Crystal & Symmetry & Case & Functional & Remark & Result \\
\hline
amorphous In-Ga-Zn-O (In:Ga:Zn = 2:3:1) & - & O atom (bonded to 2 In and 1 Ga; 3.70 Å from the defect) at an O vacancy holding one H (charge +1; as H on metal; the missing O was bonded to 2 In and 2 Ga; nearest metals Ga at 1.9 Å, Ga at 2.4 Å, In at 2.4 Å, In at 2.8 Å and In at 3.4 Å) & r2SCAN & such values missed their lab check; a learned potential made the glass & ¹⁷O C_Q 6.56 MHz; quadrupolar asymmetry parameter ηQ 0.55 \\
rhombohedral LAO & - & complex formed by a Mg-on-Al substitution and a Si-on-Al substitution, charge 0, C1 symmetry & RPBE at r²SCAN's lattice & - & interatomic distance d_Si–O from the defect Si, averaged over 2 adjacent O atoms 1.784 Å \\
formation of OH* and H* from H₂O* on the Ru(10-15) slab with Cp preadsorbed at a surface density of 1.8 nm⁻² & - & 1.69 nm² cell & harmonic transition-state theory on rev-vdW-DF2 & this method missed its lab check on clean surfaces' barriers; any barrier to entering the layer is left out & log10 of the reactive sticking coefficient at 300 °C, neglecting site blocking by the layer -1.2 \\
amorphous In-Ga mixed oxide with a molar In-to-Ga ratio of 3:1 & - & O atom (bonded to 3 In and 1 Ga; 3.99 Å from the defect) at an O vacancy holding one H (charge +1; as H on metal; the missing O was bonded to 3 In and 1 Ga; nearest metals Ga at 2.0 Å, In at 2.1 Å, In at 2.2 Å, In at 2.4 Å and In at 3.6 Å) & r2SCAN & not checked against measurements; a learned potential made the glass; without the cell's charged background, about 0.2 eV higher per unit of positive charge; with the core hole its sign may differ & initial-state oxygen 1s core-electron binding energy minus its mean value in the film without defects -0.21 eV; defect-induced initial-state shift in the O 1s binding energy of the same atom -0.01 eV \\
aluminum nitride & - & complex formed by a Be-on-Al substitution and a Mg-on-Al substitution, charge -1, spin 1/2, about Cs symmetry, nucleus: Al with 4 N at 1.87 to 1.92 Å, 2.79 Å from the atom with the most spin & PBEsol on HSE06 geometries & the sign means little, as η is near 1 & e²qQ/h of ²⁷Al 3.85 MHz \\
uncovered (111) face of rhodium & - & Cl atom (bonded to W, and to 2 Rh of the surface; Cl-W 2.89 Å, Cl-surface Rh 2.43 to 2.45 Å) of intact adsorbed WOCl4, coverage 1.01 per nm² & r²SCAN+rVV10 & partly dissociated, with a bond stretched by over 18%; at best metastable, as a reacted form is lower & Δz above the uppermost heavy atom of the adsorbate-free surface 2.1 Å \\
gas-phase reaction Ir(Me-amd)3 + H2O → Ir(OH)(Me-amd)2 + HMe-amd & - & Me-amd: N,N'-dimethylacetamidinato & PBE0-D3(BJ) & not checked against measurements & entropy change of the reaction at 298 K and 1 bar 23 J/(mol K) \\
trigonal ditungsten carbide & P-31m, #162 & O trapped at a vacancy of W, O next to 3 W and 1 C, including the vacancy's formation, O taken from O2 gas, removed W referred to the pure element & r²SCAN+rVV10 on rescaled r²SCAN geometries & not checked against measurements & solution energy without ZPE correction -0.43 eV; ΔE_sol (with r2SCAN ZPE correction) -0.38 eV \\
reaction Hf(cyclo[CCHCHCHCH])(Cp)* → Hf(Cp)* + cyclo[CCHCHCHCH]* on Hf/N-terminated HfN(100) & - & - & r²SCAN+rVV10//rev-vdW-DF2 & this method puts whole depositions too far uphill & energy of reaction with all species adsorbed separately 1.05 eV \\
wurtzite-phase Zn₀.₆₇Mg₀.₃₃O(0001) layer between two tungsten (110) contacts held at the same potential & - & 8 cation planes thick, ordered alloy with zigzag chains of the rarer cation, bcc W strained to fit the film, single domain & LDA on r²SCAN+rVV10 geometries & not checked against measurements; the electrode is strained by up to 5.7%; an interface reacted; carriers spilled into the film in r2SCAN+rVV10, so barriers and fields reflect a pinned band edge, not the interface & Ez in the film (+z along the out-of-plane polarization) 3.2 MV/cm \\
transition state of the gas-phase ligand exchange Ru(C2H5)Cp(CO)2 + GeH4 → RuHCp(CO)2 + GeH3CH2CH3 & - & singlet path & ωB97X-D3(BJ) & - & imaginary frequency ν‡ (absolute value) 191 cm^-1; bond length d_Ru–Ge of the additional bond between the two reacting species 2.56 Å; Ru–Ge Mayer BO (additional inter-reactant bond) 0.49; sum of Hirshfeld atomic charges Σq over the fragment from reactant 1 0.01 e \\
the reaction Ni(tmeda)(C2H4)Cl* → Ni(tmeda)Cl* + C2H4* on Al-terminated NiAl(100) & - & tmeda: tetramethylethylenediamine & optB88-vdW//rev-vdW-DF2 & this method puts whole depositions too far uphill; a bond is so stretched that an adsorbate may be little more than its pieces & energy of reaction with all species adsorbed separately -1.92 eV \\